Calculated properties

Crystal, Case, Functional, Remark, Result
α-AlF3(01-12) carrying one AlF3 adspecies, "ligand transfer F* + Si(CH3)4 → CH3* + SiF(CH3)3, which hands CH3 to the added Al atom (originally bonded to 5 F), 1.92 nm² cell", transition-state theory on ωB97M-V//r2SCAN+rVV10, r2SCAN+rVV10 missed its lab check on barriers; a higher saddle may lie on the way; the barrier may be largely the molecule's release from another site, "log10 k (k in s⁻¹) at 150 °C, starting from the adsorbed state -3.8; log10 k (k in s⁻¹) at 250 °C, starting from the adsorbed state -0.5; log10 k (k in s⁻¹) at 350 °C, starting from the adsorbed state 1.8"
β-Si3N4(0001) with 6.0 NH2 and 6.0 NH per nm², "etch step (*N)2(*NH)SiCl + HF(g) + H2O(g) → (*N)2(*NH)SiF + HCl(g) + H2O(g) (HF replacing Cl, with H2O as the proton's relay), 1.50 nm² cell", transition-state theory on HSE06-D3(BJ)//r2SCAN+rVV10, r2SCAN+rVV10 missed its lab check on barriers, log₁₀ of the surface reaction rate constant k (s⁻¹) from the adsorbed state at 25 °C -16.1; log₁₀ of the surface reaction rate constant k (s⁻¹) from the adsorbed state at 250 °C -3.6; log₁₀ of the surface reaction rate constant k (s⁻¹) from the adsorbed state at 600 °C 3.1
"silanol-terminated SiO2(101) in the α-cristobalite structure, αOH = 4.9 OH/nm² (single silanols only)", "reaction O-HfCl3* + H2O + H2O → O-HfCl2(OH)* + HCl + H2O (co-reactant's ligand exchange; following O-H* + HfCl4 → O-HfCl3* + HCl; the grafted Hf is bonded to one O and one OH of the surface), 1.63 nm² cell", transition-state theory on HSE06-D3(BJ)//r2SCAN+rVV10, r2SCAN+rVV10 missed its lab check on barriers; a lower path may exist; the products lie above the transition state; the saddle may be that of another motion, "log10 k (s⁻¹) for barrier crossing from the adsorbed state, 100 °C -3.8; log10 k (s⁻¹) for barrier crossing from the adsorbed state, 200 °C -0.3; log10 k (s⁻¹) for barrier crossing from the adsorbed state, 300 °C 2.0; log10 k (s⁻¹) for barrier crossing from the adsorbed state, 400 °C 3.7"
stepped H-covered Si(001)-(2×1) with SB steps of the nonrebonded type, "reaction Si3H8(g) + H* → Si2H5* + SiH4(g) (exchange with a surface group; the molecule's Si atom gives one of its own H atoms to the leaving group, and takes the surface's) at a surface Si atom at a step's edge, 4.73 nm² cell", transition-state theory on ωB97M-V//r2SCAN+rVV10 with a CCSD(T) cluster correction, not checked against measurements, "log10 k (s⁻¹) for barrier crossing from the adsorbed state, 800 °C 4.1; log10 k (s⁻¹) for barrier crossing from the adsorbed state, 1000 °C 5.4"